DFT results

an N vacancy near the interface of Si3N4 on the polar faces of Al0.25Ga0.75N (2.3 Å into amorphous Si3N4 from interface 2 (N face, (000-1), of Al0.25Ga0.75N), site bonded to 3 Si) was studied in DFT-HSE06 (remark: one site in one model; one charge is only metastable; the defect moves or rebonds away from this site; not converged with the cell's size; this method missed its lab check; includes rebonding), where its vertical level above valence band of Al0.25Ga0.75N (charge -2 to -1) equals 2.53 eV, its relaxation energy after the vertical transition (charge -2 to -1) equals 2.98 eV and its mass-weighted displacement ΔQ between the charge states (-1/-2) equals 10.2 amu^½ Å.